1. amorphous SiO2 with 4.1 OH per nm², reaction RuCpEt(CO)2 → Ru(C5H5)Et(CO)* + CO (RuCpEt(CO)2 = dicarbonyl(cyclopentadienyl)(ethyl)ruthenium) at a full inhibitor layer of (dimethylamino)trimethylsilane (bound by SiMe3(NMe2) + H* → SiC3H9* + C2H7N; 2.8 per nm²), less one molecule per cell,, 1.45 nm² cell: ωB97M-V//r2SCAN+rVV10 (remark: not checked against measurements; one patch of a glass that a learned potential made; the slab has a lower form) apparent barrier (transition state vs. separated reactants) 1.41 eV, transition-state energy relative to the adsorbed state 2.18 eV, inhibitor-induced shift in transition-state energy (inhibited minus uninhibited surface, each at its best site) 0.30 eV, ΔE_rxn (separated reactants → adsorbed products) 0.88 eV, E(separated products) − E(separated reactants) 1.14 eV
2. bare W(110), reaction [C5H7O2]* + HfCp(OMe)3 → OMe* + [C5H7O2]Hf(C5H5)(OMe)2* (HfCp(OMe)3 = (cyclopentadienyl)trimethoxohafnium) at a full inhibitor layer of acetylacetone (enol) (bound by Hacac → C5H7O2* + ½ H2; 2.7 per nm²), 1.48 nm² cell: rev-vdW-DF2//r2SCAN+rVV10 (remark: not checked against measurements) apparent barrier (transition state vs. separated reactants) 1.88 eV, transition-state energy relative to the adsorbed state 2.42 eV, ΔE_rxn (separated reactants → adsorbed products) 0.85 eV
3. amorphous Al2O3, reaction Al-O + H2S → Al-SH + H-O of one molecule with one Al-O bond, at one 1.82 Å bond picked as typical, with the attacked Al bonded to 5 O, and the leaving O to 3 Al at angles of 118° and 132° to the bond: rev-vdW-DF2 on r2SCAN+rVV10 geometries (remark: barely checked against measurements; a learned potential made the glass; other bonds change too; probably about 0.2 eV too low, to judge by coupled cluster on molecules; the search is unsure in glasses with a metal; the attacked bond doesn't fully break; includes a lasting rearrangement of the glass) ΔE‡ (relative to the separated gas molecule and glass) 4.46 eV
4. amorphous HfO2 with 6.7 OH/nm², reaction HfCl4 → HfCl3* + Cl* at a full inhibitor layer of 2,2,6,6-tetramethyl-3,5-heptanedione (enol) (bound by Hthd + OH* → C11H19O2* + H2O; 1.7 per nm²), 1.19 nm² cell: HSE06-D3(BJ)//r2SCAN+rVV10 (remark: not checked against measurements; from a constrained structure, not a true saddle; one patch of a glass that a learned potential made; the top may be a constrained point on the way into the layer) apparent barrier (transition state vs. separated reactants) 0.73 eV, inhibitor-induced shift in transition-state energy (inhibited minus uninhibited surface, each at its best site) 3.09 eV
5. bare Ru(0001) surface, reaction Hf(MeCp)2Me(OMe) → Hf(MeCp)2(OMe)* + Me* (Hf(MeCp)2Me(OMe) = methoxo(methyl)bis(methylcyclopentadienyl)hafnium) at a full inhibitor layer of ethanol (bound by EtOH → C2H5O* + ½ H2; 5.7 per nm²), 1.57 nm² cell: optB88-vdW//r2SCAN+rVV10 (remark: not checked against measurements; an unconfirmed saddle; the inhibitors move aside, over an unknown barrier) apparent barrier (transition state vs. separated reactants) 1.65 eV, transition-state energy relative to the adsorbed state 2.48 eV, inhibitor-induced shift in transition-state energy (inhibited minus uninhibited surface, each at its best site) 2.96 eV
6. β-Si3N4(0001) surface terminated with 6.0 OH nm⁻² and 6.0 NH nm⁻², reaction O-H* + HfCl4 → O-HfCl3* + HCl at a full inhibitor layer of bis(dimethylamino)dimethylsilane (bound by SiMe2(NMe2)2 + H* → SiC4H12N* + C2H7N; 2.0 per nm²), less one molecule per cell,, 1.50 nm² cell: ωB97M-V//r2SCAN+rVV10 (remark: not checked against measurements; from a constrained structure, not a true saddle; the slab has a lower form) apparent barrier (transition state vs. separated reactants) -0.25 eV, transition-state energy relative to the adsorbed state 1.51 eV, inhibitor-induced shift in transition-state energy (inhibited minus uninhibited surface, each at its best site) -0.24 eV